* cleavage of the Si–O bond in Si(OH)F<sub>2</sub>-OH by aqueous HF, 3 further explicit waters, etchant at 1 mol/L, associative path: ωB97M-V/C-PCM//B3LYP-D4 (remark: this method missed its lab check; the vibrations don't confirm a saddle) TS3 free energy vs. free reactants (Si-O bond rupture, 25 °C) 21.6 kJ/mol
* Ga-doped rutile TiO<sub>2</sub> with 4 Ga replacing Ti and 2 O vacancies per 8 formula units, lowest arrangement found, stress-free, space group P1, the ideal rutile cell's axes a ≤ b, single domain at 0 K and fixed strain: r²SCAN+rVV10 with PBEsol's Born charges and ε∞ (remark: this method missed its lab check; the rutile cell is probably only metastable; undoped rutile TiO2 comes out much too soft) a-axis relative permittivity between −1 and +1 MV/cm 30.0, induced polarization P<sub>ind</sub> (1 MV/cm, E ∥ a, stiffer sense) 2.50 μC cm⁻², stored energy density ∫E dP from 0 to 1 MV/cm along a, in the stiffer sense 1.24 J/cm³, P<sub>ind</sub> at 1 MV/cm along the more polarizable of +a and −a 2.63 μC cm⁻², a-axis stored energy density U at 1 MV/cm for the softer polarity 1.32 J/cm³
* CO2 adsorbed on Rh(111): detailed balance with unit sticking on rev-vdW-DF2 (remark: this method missed its lab check on binding energies) log10 of the thermal desorption rate constant k<sub>des</sub> in s⁻¹ at 200 °C 12.3, log10 of the thermal desorption rate constant k<sub>des</sub> in s⁻¹ at 300 °C 12.4, log10 of the thermal desorption rate constant k<sub>des</sub> in s⁻¹ at 400 °C 12.5
* orthorhombic NiSi [Pnma, #62], Mo hopping between interstitial positions, axes b < a < c: RPBE on r²SCAN geometries (remark: not checked against measurements) diffusion barrier along [010] 2.90 eV, barrier to migration parallel to the (001) plane 2.94 eV, E<sub>m</sub> (3D), upper bound 3.15 eV, solution energy at the highest saddle point, relative to bulk Mo 4.73 eV, E<sub>int</sub> − E<sub>min</sub>, with E<sub>int</sub> for the true interstitial and E<sub>min</sub> for the lowest-energy form, on a host site 2.24 eV, E<sub>m</sub> for the direct interstitial mechanism, solute never residing on a host site 0.83 eV
* β-Si3N4(0001) with 6.0 NH2 and 6.0 NH per nm², Si atom (in SiH3; bonded to 3 H, and to N of the surface) of the adsorbed product of the step N-H* + Si2H6 → N-SiH3* + SiH4, coverage 0.67 per nm²: r²SCAN+rVV10 (remark: the product may have lower forms) Si-H bond distance 1.49 Å, adsorbate–substrate bond distance d(Si–N) 1.71 Å, perpendicular height above the outermost heavy atom of the adsorbate-free substrate 1.6 Å
* amorphous 2:1:1 indium-gallium-zinc oxide, In atom (with a share of the trapped electrons; neighbours O at 2.14, 2.28 and 2.31 Å; nearest metal In at 3.00 Å; 2.92 Å from the defect) at an O vacancy holding one H (charge -1; as H on metal; the missing O was bonded to 4 In; nearest metals In at 1.9 Å, In at 2.4 Å, In at 2.7 Å, In at 2.9 Å and In at 3.5 Å): DFT (r2SCAN) (remark: a learned potential made the glass; it may ionize in a larger cell; metals trap two of the electrons, and in HSE06 such forms are almost never as stable as charge +1) n<sub>s</sub>(defect) − n<sub>s</sub>(no defect) within the same atom's sphere 0.32
* N on O's site in amorphous In-Ga-Zn oxide (In:Ga:Zn = 1:4:1), mean over 5 sites with 3 Ga around the defect's anion, Fermi level at the conduction band minimum, against ½N2 and ½O2: hybrid DFT (HSE06) (remark: a learned potential made the glass; not checked against measurements, and a related check on crystals missed; a single hole may be bound too weakly) energy of formation for charge state 0 4.67 eV
* aqueous conversion of [NbO(C3H2O4)(OH)(H2O)2] (distorted octahedral, singlet, ligand bound by 2 carboxyl O) to [NbO(C3H3O4)(OH)2(H2O)2] (octahedral, singlet, ligand bound by 1 carboxyl O, protonated at carboxyl O), balanced by liquid water; ligand, in any protonation state: malonate: PBE0-D3(BJ)/SMD//B3LYP-D4 with no outer waters (remark: not checked against measurements) standard ΔG at 25 °C 0.6 kJ/mol